Computed values

crystal & case & functional & remark & ¹⁷O quadrupole coupling C_Q (eQV_zz/h) [MHz] \\
\hline
a-InGaZnO$_{4}$ model prepared by cooling at 270 K/ps & O atom (bonded to 2 In and 2 Zn; 2.57 Å from the defect) at an O vacancy (charge 0; the missing O was bonded to 1 In, 2 Ga and 1 Zn; nearest metals Ga at 1.5 Å, Zn at 1.7 Å, Ga at 2.4 Å, In at 2.5 Å and In at 3.5 Å) & LAK on r2SCAN geometries & such values missed their lab check; a learned potential made the glass & -1.69 \\